TiAl3(101)/CoF2(101) interface; r2SCAN+rVV10 (remark: this method failed a lab check: work of separation); work of separation: 1.57 J/m²
interface of In0.625Al0.375P with In0.625Ga0.375P grown on GaAs(110); HSE06 + SOC; electron barrier from the first layer into the second: -0.123 eV; hole barrier from the first layer into the second: -0.194 eV; calculated first layer's gap: 2.078 eV; calculated second layer's gap: 1.761 eV
hexagonal MoTe2(0001)/SiSe2(010) heterostructure; r2SCAN+rVV10 with HSE06 band edges; valence offset (film less substrate): 1.25 eV; conduction offset (film less substrate): -0.19 eV
Rh(001) on top of NaTaO3(120) (orthorhombic perovskite type); r2SCAN+rVV10 (remark: this method failed a lab check: a work of adhesion's change between two substrates); work of separation: 1.29 J/m²; work of adhesion (at most twice the metal's surface energy): 1.29 J/m²; contact angle: 126 degrees
CaTe(100)/KNO3(11-20) heterostructure; r2SCAN+rVV10 with HSE06 band edges; valence offset (film less substrate): 3.79 eV; conduction offset (film less substrate): 0.76 eV
Ru(0001) on top of MgSiN2(100) (β-NaFeO2 type); r2SCAN+rVV10 with HSE06 band edges; electron barrier: 3.13 eV
LaPd5 on c-BN(110); DFT-r2SCAN; interface energy: 3.28 J/m²
V2O5(001)/La2O2Te(101) interface; r2SCAN+rVV10; work of separation: 0.89 J/m²; shortest distance across: 2.53 Å; interface dipole: 4.01 eV
Pb(111) on SnO2(110) (rutile structure); r2SCAN+rVV10 (remark: this method failed a lab check: a work of adhesion's change between two substrates); work of separation: 1.08 J/m²; work of adhesion (at most twice the metal's surface energy): 0.93 J/m²; contact angle: 0 degrees
SrSiO3(10-1)/cubic GeTe(111) heterostructure; r2SCAN+rVV10 with HSE06 band edges; valence offset (film less substrate): -4.34 eV; conduction offset (film less substrate): 1.84 eV
Cr3C2(001)/InSb(110) interface; r2SCAN+rVV10; shortest distance across: 2.43 Å; interface dipole: 0.61 eV
a-Be0.6Y0.4O1.2/GaN; r2SCAN with hybrid band edges (remark: a learned potential made the glass); hole barrier: 1.511 eV